Simulation summary

Formula, Space group, System, Functional, Remark, Result
"In-Ga-Zn oxide (amorphous, 1:3:2 metal atomic ratio)", -, "Zn atom (bonded to 4 O at 1.84 to 2.12 Å), defect-free, quenched sample 7", r2SCAN meta-GGA, such values missed their lab check; a learned potential made the glass, ⁶⁷Zn quadrupolar coupling constant C_Q -33.8 MHz; EFG asymmetry parameter η 0.23
reaction RuCp2* + H* → Ru(Cp)* + CpH* on Ru(0001), -, -, harmonic transition-state theory on optB88-vdW//rev-vdW-DF2, "the same calculation in rev-vdW-DF2 missed its lab check on barriers; the path may rise further; only an estimate, as no saddle converged", "log10 of the forward rate constant in site⁻¹ s⁻¹ at 200 °C and unit coverages 3.7; log10 of the forward rate constant in site⁻¹ s⁻¹ at 300 °C and unit coverages 5.2; log10 of the forward rate constant in site⁻¹ s⁻¹ at 400 °C and unit coverages 6.2; log10 of the site-normalized backward rate constant in s⁻¹ at unit coverages, 300 °C -8.9"
"methylated amorphous SiO2 as a model for SiOCH, with 2.8 Si–CH3 nm⁻² and 1.4 OH nm⁻²", -, "reaction O-H* + Ru(EtCp)2 → O-Ru(EtCp)* + EtCpH (Ru(EtCp)2 = bis(ethylcyclopentadienyl)ruthenium) at a full inhibitor layer of bis(dimethylamino)dimethylsilane (bound by SiMe2(NMe2)2 + H* → SiC4H12N* + C2H7N; 0.7 per nm²), 1.45 nm² cell, gas at 10 Pa", transition-state theory on HSE06-D3(BJ)//r2SCAN+rVV10, not checked against measurements; an unconfirmed saddle; one patch of a glass that a learned potential made; the slab may have a lower form; with estimated vibrations, "log10 of the site-normalised net rate (s⁻¹) at 150 °C, parallel reactions not considered -23.9; log10 of the site-normalised net rate (s⁻¹) at 250 °C, parallel reactions not considered -18.6; log10 of the site-normalised net rate (s⁻¹) at 350 °C, parallel reactions not considered -15.5"
ZrF4(100) in the β phase, -, "reaction Zr* + 4 F* + 2 Sn(acac)2(g) → Zr vacancy + ZrF2(acac)2(g) + 2 SnF(acac)(g) at a top Zr atom (originally bonded to 6 F), 1.54 nm² cell", r2SCAN+rVV10, this method missed its lab check on which materials etch, overall energy of reaction per atom etched 2.56 eV
B_S defect in a free-standing 2H-WS2 monolayer, -, -, dielectric-dependent range-separated hybrid r2SCAN, -, lowest-energy charge state for a mid-gap Fermi level -1 e; most positive thermodynamically stable charge 1 e; smallest stable q (signed) -1 e
CuAl2, I4/mcm, "Mn migration by the vacancy mechanism, on Al's site, paired with a vacancy of Al", r2SCAN meta-GGA, not checked against measurements; an upper bound; activation energies built on it missed their lab check, "migration energy in the (110) plane 0.89 eV; E_m (3D), upper bound 1.56 eV; E_saddle,max (solute hops) − E_min (solute–vacancy pair) 0.82 eV"
amorphous Al2O3 with 7.2 OH per nm², -, "reaction Ru(PhEt)(Et-chd) → Ru(PhEt)* + Et-chd (Ru(PhEt)(Et-chd) = (1-ethyl-1,4-cyclohexadiene)(ethylbenzene)ruthenium), 1.11 nm² cell", HSE06-D3(BJ)//r2SCAN+rVV10, not checked against measurements; one patch of a glass that a learned potential made; the slab has a lower form, ΔE_rxn (separated reactants → separated products) 1.56 eV
P substituting for Ru at the coincidence interface of RuAl(110) with Ta-terminated WC-type TaN(0001), -, "one solute atom per 1.51 nm², matched at 6:10 surface cells, rotated by 24.7°, TaN strained by 1.6% and -0.5%", r2SCAN meta-GGA, "this method missed its lab check; an idealized interface, with no sites tried inside the TaN; a lower, rearranged form isn't counted; its electronic state is unsure; the host has moments that may be an artifact; the conductor would break within itself first", "solute-induced change in the work of separation per solute atom in the Rice-Wang model, solute on the TaN side after fracture (negative = embrittling) -2.25 eV; W_sep(segregated) − W_sep(clean) per unit area, solute on the TaN fracture surface -0.24 J m⁻²"
the reaction Al(acac)Cl2* → AlCl2* + acac* on Al/Rh-terminated RhAl(110), -, acac: acetylacetonate, r2SCAN+rVV10//rev-vdW-DF2, the same calculation in rev-vdW-DF2 missed its lab check; DFT didn't follow the whole path, E_a from the adsorbed reactant 1.53 eV; energy of the activated complex relative to the reactant in the gas phase -0.44 eV
"dimerized (100) face of Si0.5Ge0.5 (2×1 reconstruction, every dimer atom singly Cl-terminated)", -, "reaction PCl3 → PCl2* + Cl* (opening one of the surface's Si-Ge bonds), 1.22 nm² cell, gas at 10 Pa", transition-state theory on rev-vdW-DF2//r2SCAN+rVV10, "this method missed its lab check on sticking probabilities; one random arrangement of the alloy; the product can fall back, so it assumes a further step that takes 1 s", "log10 of the site-normalised net rate (s⁻¹) at 150 °C, parallel reactions not considered -21.9; log10 of the site-normalised net rate (s⁻¹) at 250 °C, parallel reactions not considered -20.2; log10 of the site-normalised net rate (s⁻¹) at 350 °C, parallel reactions not considered -19.0; log10 of the site-normalised net rate (s⁻¹) at 450 °C, parallel reactions not considered -18.2"
HfSi, "Pnma, No. 62", stoichiometric crystal, r2SCAN + transition-state theory with r2SCAN vibrations, this method missed its lab check on diffusion in compounds; a lower path may exist, "E_a of the net-transport (non-tracer) diffusivity of Hf along b at 300 °C 5.68 eV; base-10 logarithm of the net-transport diffusion coefficient of hafnium along [010], as distinct from its tracer value, in cm²/s at 100 °C -76.8; base-10 logarithm of the net-transport diffusion coefficient of hafnium along [010], as distinct from its tracer value, in cm²/s at 300 °C -50.1; base-10 logarithm of the net-transport diffusion coefficient of hafnium along [010], as distinct from its tracer value, in cm²/s at 400 °C -42.7; D_0 of Hf for net transport (not tracer), ∥ b 0.7 cm²/s; activation volume for net-transport (non-tracer) diffusion of Hf along the b axis 1.39 atomic volumes"
a-HfO2 with an OH site density of 6.7 sites/nm², -, "reaction O-H* + AlMe3 → O-AlMe2* + CH4 (AlMe3 = trimethylaluminium), 1.19 nm² cell", optB88-vdW//r2SCAN+rVV10, r2SCAN+rVV10 missed its lab check on barriers; one patch of a glass that a learned potential made, barrier height measured from the adsorbed state 0.36 eV; E_TS relative to the separated reactants -1.22 eV
fluorine substituting for oxygen in amorphous indium gallium zinc oxide (In:Ga:Zn = 3:1:1), -, "charge +1, as a fluoride ion, with F bonded to Zn at 2.15 Å, In at 2.21 Å, In at 2.33 Å", r2SCAN meta-GGA, a learned potential made the glass, highest harmonic wavenumber of the defect with the host atoms frozen 319 cm-1; Bader partial charge on that fluorine -0.81 e
"amorphous Si3N4 film surface with NH2 and NH site densities of 4.3 and 4.3 nm⁻², respectively", -, "TiCl4 adsorbed on a full inhibitor layer of acetylacetone (enol) (bound by Hacac + NH2* → C5H7O2* + NH3; 3.4 per nm²), 1.16 nm² cell", HSE06-D3(BJ)//r2SCAN+rVV10, not checked against measurements; one patch of a glass that a learned potential made; the slab has a lower form, molecular adsorption energy (negative if bound) -1.09 eV
amorphous ZrO2 film on amorphous Al2O3, -, "interstitial H (charge -1; 0.3 Å into the amorphous ZrO2 from the interface; nearest its centre are H at 0.0 Å, Al at 1.7 Å and Zr at 1.9 Å) in a stack", PBEsol on HSE06 geometries, atoms' shifts narrowly missed their lab check; one small model of the interface, "defect-induced O 1s BE shift in the initial-state approximation (one atom, 2.6 Å from the defect center) -0.12 eV; defect-induced O 1s BE shift in the initial-state approximation (one atom, 2.7 Å from the defect center) -0.18 eV; defect-induced Al 2p BE shift in the initial-state approximation (one atom, 2.9 Å from the defect center) -0.19 eV; defect-induced Zr 3d BE shift in the initial-state approximation (one atom, 2.9 Å from the defect center) -0.19 eV; defect-induced O 1s BE shift in the initial-state approximation (one atom, 3.1 Å from the defect center) -0.06 eV; defect-induced Al 2p BE shift in the initial-state approximation (one atom, 3.3 Å from the defect center) -0.24 eV"
SiH2Cl2 on the Si-terminated (111) facet of TiSi2 (C54 structure) after preadsorption of 3.7 N(CH3)2 per nm², -, 1.36 nm² cell, RPBE//rev-vdW-DF2, the same calculation in rev-vdW-DF2 missed its lab check on clean surfaces; an adsorbed state may be short-lived; it may split as it lands, chemisorption or physisorption energy (negative if bound) 0.17 eV
AlH(acac) adsorbed on the Mo(110) surface, -, acac: acetylacetonate, optB88-vdW//rev-vdW-DF2, "the same calculation in rev-vdW-DF2 missed its lab check; some starts fell apart, so it may be short-lived", formation energy w.r.t. Al(s) + CH4(g) + H2O(g) + H2(g) 0.92 eV
gas-phase dissociation TaMeCl4 → TaCl4 + CH3, -, -, r2SCAN-D4//ωB97X-D3(BJ), not checked against measurements, bond cleavage energy at 0 K 2.26 eV
third intermediate in the aqueous oxidation of the Ge-Sn bond of GeF3-SnH3 (a cluster model of GeSn) by H2O2, -, "3 further explicit waters, etchant at 1 mol/L, multistep oxidation; at this point: with the bond broken and nothing in its place", ωB97M-V/SMD//B3LYP-D4, -, charge of the central Ge in Knizia's intrinsic atomic orbital scheme 1.01 e; IAO charge on the leaving Sn 1.10 e
RhCl(CO)(ads) → RhCl(ads) + CO(ads) on Rh(111), -, -, rev-vdW-DF2, this method puts whole depositions too far uphill, "reaction energy E_rxn, non-interacting separate adsorbates 0.47 eV"
"Cl adsorbed on clean Ir(111), coverage 11.8 nm⁻²", -, "removal of one surface atom as IrCl2(g), 0.76 nm² cell", RPBE//r2SCAN+rVV10, "not checked against measurements; a rebuilt layer, which a real surface needn't reach; an upper bound", "E_rem, lowest value among the sites found, any ligands sourced from the surface 1.59 eV"
ligand substitution [Au(H2O)2]⁺ + C2H2N3⁻ → [Au(C2H3N3)(OH)] + H2O in aqueous solution, -, "ligand, in any protonation state: 1,2,4-triazole", ωB97M-V/SMD//B3LYP-D4 with 12 explicit outer waters, this method missed its lab check; the method's mean absolute error on like measurements is 1.8 log units, base-10 logarithm of the binding constant K at 25 °C 12.6; standard reaction Gibbs energy at 25 °C -72.1 kJ mol⁻¹
InGaZnO4 (amorphous), -, "In atom (bonded to 5 O; 3.91 Å from the defect) at an O vacancy holding two H (charge +2; as one H on metal and a hydroxyl; the missing O was bonded to 1 In, 1 Ga and 1 Zn; nearest metals Zn at 1.9 Å, Ga at 2.0 Å, In at 2.5 Å, Ga at 2.7 Å and Ga at 3.1 Å)", LAK on r2SCAN geometries, "such values missed their lab check, which had only other elements; a learned potential made the glass", ¹¹⁵In quadrupolar coupling constant C_Q 263 MHz
t-phase (P42/nmc) ZrO2 with Y dopants on 6.25% of cation sites and both compensating (1.56%) and uncompensated (3.12%) vacancies on the O sublattice, -, "stress-free, one quasi-random Zr30Y2O61 cell", HSE06 on r2SCAN+rVV10 geometries, not checked against measurements, theoretical band-gap energy (counting any defect levels) 1.97 eV